First-principles data

Calculations on the (1 0 0) ZnMg2O3 surface (Cmc2_1) (4.9 Å film) with HSEsol (remark: doubtful: it includes the strain energy of another functional's geometry) yield an E_surf of 1.53 J/m². Calculations on a 2D sheet of Sn2ZrS5Se (Cm) (2 layers) with r2SCAN+D3(BJ) yield an IP of 6.44 eV. Calculations on a neutral N vacancy (site 2 of 4) in In3AlN4 (Pc) (32-atom cell, from the pure elements) with PET-MAD-S 1.6 (machine-learned potential) yield a formation energy of 1.43 eV. Calculations on a 2D sheet of PbO (P6_3mc) (1 layer) with LDA yield an IP of 4.89 eV. Calculations on the (1 0 0) AlGaAu2Ba surface (I-4m2) (8.9 Å film) with SG4 yield a workfunction of 3.30 eV. With mBEEF, we obtain for the (10-10) Ga3IrY2 surface (P6_3/mmc) (14.1 Å film) a computed energy band gap of 0.00 eV. Calculations on the (1 0 0) Al11Cu surface (C2/m) (21.7 Å film) with AM05 yield an electronic DOS in a window of about ±0.2 eV centered on the Fermi energy of 0.383 states/eV per atom. Calculations on ordered FrBr0.4I0.6 (C2/m) with r2SCAN+D3(BJ)-ATM yield an electron band mass of 0.33 m₀. Calculations on the (1 0 0) In3Pd4Hf surface (I4/mmm) (9.3 Å film) with PBEsol yield an electronic DOS in a window of about ±0.2 eV centered on the Fermi energy of 0.458 states/eV per atom. With HSE06, we obtain for a neutral O vacancy in Ba2MgSeO6 (Fm-3m) (40-atom cell, from the pure elements) (remark: doubtful: it includes the strain energy of another functional's geometry) a formation energy of 2.35 eV. With r²SCAN, we obtain for V2Nb2N5 (Cm) an electronic DOS in a window of about ±0.4 eV centered on the Fermi energy of 0.399 states/eV per atom and a mixing energy relative to Nb4N5 and V4N5 in the I4/m structure of 23.95 meV per atom. Calculations on a neutral O vacancy (site 2 of 4) in Mg5Zn3O8 (P2/m) (32-atom cell, from the pure elements) with HSE06 (remark: doubtful: it includes the strain energy of another functional's geometry) yield a formation energy of 5.54 eV.